First-principles data

We ran r2SCAN+rVV10 (on a learned potential's structures, which DFT didn't relax again where its forces were small, with any size correction from that potential's own relaxations) on Li2MgCl4 (Cmmm) (ion: Mg, by: vacancy, directions: 1) and found that its Mg vacancy migration barrier along the lowest-energy path is 0.96 eV.